First-principles data

Task: estimate the binary-encounter-Bethe (BEB) theory on G0W0 levels//ωB97X-D3(BJ) result for gaseous BH3(AsH3) (name: (arsine)trihydridoboron) (remark: this method missed its lab check).
Answer: maximum of the total ionization cross section σ_ion(E) for electron collisions 8.73 Å²

Task: estimate the binary-encounter-Bethe (BEB) theory on Hartree-Fock orbitals with an ωB97M-V threshold result for gaseous P(iPr)Cl2 (name: dichloro(isopropyl)phosphine) (remark: this method missed its lab check).
Answer: maximum of the total ionization cross section σ_ion(E) for electron collisions 17.1 Å²

Task: estimate the binary-encounter-Bethe (BEB) theory on G0W0 levels//ωB97X-D3(BJ) result for gaseous GaMeBr (name: bromo(methyl)gallium) (remark: this method missed its lab check).
Answer: maximum of the total ionization cross section σ_ion(E) for electron collisions 11.0 Å²

Task: estimate the binary-encounter-Bethe (BEB) theory on G0W0 levels//ωB97X-D3(BJ) result for gaseous Si(CF3) (name: (trifluoromethyl)silicon) (remark: this method missed its lab check).
Answer: maximum of the total ionization cross section σ_ion(E) for electron collisions 8.36 Å²

Q: What does binary-encounter-Bethe (BEB) theory on Hartree-Fock orbitals with an ωB97M-V threshold give for gaseous TeOBr (name: bromooxotellurium) (remark: this method missed its lab check)?
A: The maximum of the total ionization cross section σ_ion(E) for electron collisions is 9.40 Å².

Q: What does binary-encounter-Bethe (BEB) theory on Hartree-Fock orbitals with an ωB97M-V threshold give for gaseous Sr(allyl)2 (name: bis(allyl)strontium) (remark: this method missed its lab check)?
A: The maximum of the total ionization cross section σ_ion(E) for electron collisions is 19.6 Å².